According to r2SCAN meta-GGA, Cl diffusion along the Σ3 (111)[1-10] symmetric tilt grain boundary in fcc Ir (remark: this method missed its lab check) has a Cl–V pair migration energy along [1-10] (Ir sites) of 3.12 eV and a Cl–V pair migration energy along [11-2] (Ir sites) of 3.12 eV.